Calculated properties

At the level of a mean-field microkinetic model on r2SCAN+rVV10//rev-vdW-DF2 (worse than guessing on published processes), Rh(111) surface under thermal ALD of Rh with [RhCl(PF₃)₂]2, HI and H₂ supplied in turn (doses: 10 Pa for 2 s then 100 Pa for 10 s then 100 Pa for 10 s, with 5 s purges) (remark: this model missed its lab check; the slab's lower magnetic state isn't used; self-limited growth, with solid Rh2P favoured) shows a net Rh growth per cycle (300 °C) of 4.4 atoms/nm².